Calculated properties

[r²SCAN] EuRu2As2 (#139): formation energy per atom = -0.8 eV per atom
[r2SCAN+rVV10] PbSn2F6 (#2): formation energy per atom = -2.5 eV per atom
[r²SCAN] ScCo2As (#225): formation energy per atom = -0.4 eV per atom
[PBE] MgV2B6 (#191): formation energy per atom = -0.5 eV per atom
[PBE] tantalum diarsenide (#12): formation energy per atom = -0.5 eV per atom
[r2SCAN+rVV10] CuPS4 (#15): formation energy per atom = -0.2 eV per atom
[r²SCAN] CsReO3S (#62): formation energy per atom = -1.7 eV per atom
[r²SCAN] ThCo3Cu2 (#191): formation energy per atom = -0.1 eV per atom